Computed values

| formula | space group | case | method | lowest optical phonon at the zone centre (negative if imaginary) [cm⁻¹] |
|---|---|---|---|---|
| rhombohedral Ga$_{3}$Ni$_{4}$Cd | R$\bar{3}$m | - | MACE-MPA-0 (machine-learned potential) | 69.76 |
| orthorhombic Cu$_{3}$V | Pmmn | - | PET-OMat-S (machine-learned potential) | 70.59 |
| orthorhombic C$_{14}$H$_{9}$I | Pnma | at 3 GPa | rVV10 | 22.69 |
| monoclinic CCl$_{3}$F$_{3}$Si | C2/m | at 6 GPa | r²SCAN+D3(BJ) | -30.91 |
| monoclinic C$_{12}$H$_{4}$Br$_{4}$O$_{2}$ | P2$_{1}$/c | at 6 GPa | HSE06+D3(BJ) | 52.18 |
| Cd3Al2P4 | C2/c | - | PET-OMat-S (machine-learned potential) | 43.90 |
| tetragonal Ga$_{2}$CaSb | P4/mmm | - | SevenNet-l3i5 (machine-learned potential) | 17.80 |
| orthorhombic Cr$_{5}$Si | Cmmm | - | SevenNet-l3i5 (machine-learned potential) | 112.5 |
| Mo3Au5 | Cmmm | - | PET-OMat-S (machine-learned potential) | 51.37 |
| TaNb2Mo8 | C2/m | - | SevenNet-l3i5 (machine-learned potential) | 99.80 |
| monoclinic C$_{18}$H$_{19}$F$_{2}$FeN$_{6}$O$_{3}$S$_{2}$ | Cc | - | rVV10 | 37.22 |
| AgSb2Br12 | P-1 | - | rVV10 | 27.65 |
| Cs3H2F | P-3m1 | - | PBEsol+D3 | 36.45 |
| orthorhombic Sc$_{4}$Cu$_{2}$AsPSe$_{4}$ | C222 | - | PET-OMAD-S (machine-learned potential) | 23.55 |
| trigonal Ge$_{4}$Sn$_{2}$STe$_{5}$ | P3m1 | - | r2SCAN | 26.62 |
| monoclinic Zn$_{6}$S$_{5}$Te | C2 | - | PET-OMat-S+D3(BJ) (machine-learned potential) | 67.76 |
| Mn5Co | Amm2 | - | SevenNet-0 (machine-learned potential) | 38.33 |
| monoclinic TiCaN$_{2}$O$_{8}$ | C2/m | - | MACE-MPA-0 (machine-learned potential) | -113.0 |
| tetragonal CrV$_{7}$ | I4/mmm | - | PBEsol | 152.8 |
| AgZnInSe3 | Cm | - | PBEsol | 32.24 |
| orthorhombic NiScC$_{2}$ | Amm2 | - | MACE-MPA-0 (machine-learned potential) | 168.0 |
| trigonal Bi$_{2}$CN$_{2}$O$_{2}$ | P$\bar{3}$m1 | - | LDA | 69.12 |
| tetragonal Al$_{5}$Ni$_{3}$PtRu | P4mm | - | PET-OMat-S (machine-learned potential) | 71.26 |
| tetragonal Mo$_{4}$TiGe$_{3}$ | I4/mmm | - | PBEsol | 85.72 |